At the r²SCAN+rVV10 level, Sn2IrO6 (Cmmm) shows a formation energy from the elements of -1.58 eV per atom.
At the r²SCAN+rVV10 level, chalcopyrite SnZnN2 shows a formation energy from the elements of -0.14 eV per atom.